First-principles data

N_O in low-density a-InGaZnO4 (5.24 g/cm³), O site, d(O–Ga) = 1.82, 1.89 Å and d(O–Zn) = 2.03 Å in the pristine structure, EF = E_CBM, chemical potentials from ½N2 and ½O2 / DD-PBE0 (remark: a learned potential made the glass; not checked against measurements, and a related check on crystals missed; one site in one model) / ΔEf (charge +1): 6.84 eV / ΔEf (charge -1): 3.44 eV
atomic Si adsorbed on Ru(0001) precovered with 11.8 O per nm², 1.02 nm² cell / RPBE//rev-vdW-DF2 (remark: the same calculation in rev-vdW-DF2 missed its lab check on clean surfaces) / energy of formation from SiH4(g) and H2(g): 0.35 eV / weakening of adsorption relative to the clean surface (positive if weaker): 1.20 eV
MoO2(CH3C(O)CC(CH3)O)(acac) adsorbed on Mo(110), acac: acetylacetonate / optB88-vdW//rev-vdW-DF2 (remark: the same calculation in rev-vdW-DF2 missed its lab check; close to its periodic image, so may depend on the cell's size) / ΔEf [Mo(s), CH4(g), H2O(g), H2(g) reference]: 3.38 eV